Simulation summary

SnPt4S3Se7 (P3m1) by GFN1-xTB (tight binding) → softest optical mode frequency at q = 0 (negative if unstable) -174.9 1/cm